Simulation summary

SCAN run on beta-NaFeO2-type magnesium silicon nitride (010) surface, 16.2 Å thick layer (remark: doubtful: it includes the strain energy of another functional's geometry) finished: specific surface energy = 2.16 J m⁻²
MACE-MPA-0+D3(BJ) (machine-learned potential) run on zincblende boron phosphide (110) surface, 8.0 Å thick layer finished: specific surface energy = 2.20 J m⁻²
PET-OMat-S (machine-learned potential) run on wurtzite boron nitride (11-20) surface, 7.7 Å thick layer finished: specific surface energy = 2.26 J m⁻²
PET-OMat-S (machine-learned potential) run on monoclinic AlPt2Mg (001) surface in P2_1, 14.9 Å thick layer finished: specific surface energy = 1.18 J m⁻²